Sc$_{2}$UO$_{6}$ in P4$_{2}$/mnm / strained cells' levels (r2SCAN, without spin-orbit coupling) / CBM deformation potential E$_{def}$: 0.8 eV
Ag$_{2}$BeGeSe$_{4}$ in I$\bar{4}$ / strained cells' levels (r2SCAN, without spin-orbit coupling) / CBM deformation potential E$_{def}$: 5.2 eV
KCu$_{2}$NbSe$_{4}$ in Ama2 / strained cells' levels (r2SCAN, without spin-orbit coupling) / CBM deformation potential E$_{def}$: 1.1 eV
CdGaSbTe in R3m / strained cells' levels (r2SCAN, without spin-orbit coupling) / CBM deformation potential E$_{def}$: 6.8 eV